With optB88-vdW, we obtain for the (010) face of orthorhombic tungsten niobium oxide (WNbO4) (Cmmm) (14.1 Å film) (remark: doubtful: it includes the strain energy of another functional's geometry) a specific surface energy of 1.4 J/m^2.
Calculations on Ge on the N site in triclinic In4NPAs2 (P1) (1 in 4) with GGA-PBE yield a ΔE_sub of -0.5 eV.
Calculations on Si on the Al site in rhombohedral AlGaNP (R3m) (1 in 7) with GGA-PBEsol yield a ΔE_sub of 2.0 eV.
With r2SCAN meta-GGA, we obtain for orthorhombic ZrGe2SiO8 (Pmmm) an E_f of -2.4 eV atom⁻¹.
With EAM (force field), we obtain for the (010) orthorhombic W-Re compound W3Re surface (Immm) (4.4 Å film) a specific surface energy of 2.3 J/m^2.
Calculations on the (010) monoclinic ordered In0.25Ga0.75As0.75Sb0.25 surface (Cm) (4.2 Å film) with GGA-PBEsol yield a CBM depth below vacuum of 3.7 eV.
Calculations on the (100) face of tetragonal cerium silver antimonide (CeAgSb2) (P4/nmm) (6.5 Å film) with GGA-PBEsol (remark: doubtful) yield a degree of spin polarisation around EF of 53.86 %.
With DFT-LDA, we obtain for the (110) monoclinic Ti-W compound TiW6 surface (C2/m) (13.0 Å film) a calculated band gap of 0.0 eV.
Calculations on Hf2Nb2C2PN (I4/mmm) with PET-OMat-S (machine-learned potential) yield an incompressibility of 229 GPa.
With r2SCAN meta-GGA, we obtain for a neutral O vacancy (site 1 of 6) in α-Bi2SeO5 (Aem2) (32-atom cell, from the pure elements) (remark: doubtful: it includes the strain energy of another functional's geometry) a formation enthalpy of 2.5 eV.
With GGA-PBE, we obtain for the (100) surface of Ni2GaSb (Pmn21) (7.3 Å film) a work function of 4.5 eV.
With SevenNet-0+D3(BJ) (machine-learned potential), we obtain for cubic ordered SrZr0.25Ti0.75O3 (Im-3m) (remark: doubtful: the cell and its end members may not have kept one structure) a ΔH_mix relative to SrTiO3 (Pm-3m) and SrZrO3 (Pm-3m) of 11.70 meV/atom.